- H2CoO2, free-standing 2D crystal, 120-degree spin ordering: rev-vdW-DF2 DOS within ~0.4 eV of EF 0.701 states/eV per atom, maximum local spin moment 2.484 Bohr magnetons, E − E(parallel-spin start) 39.20 meV per Co atom
- AlGa3Te3Se (Cm): rev-vdW-DF2 (remark: doubtful: it relaxed to a cell whose proportions differ from the given one's by over 8%) electron band mass 0.29 m₀
- tetragonal tungsten oxytetrabromide (#79): r²SCAN+rVV10 formation energy from the elements -1.2 eV/atom; vs experiment: formation enthalpy -130.1 kcal/mol (298 K)
- HfZr2Ru4Ge2Si2 (Immm): r²SCAN+D3(BJ) formation energy from the elements -0.8 eV/atom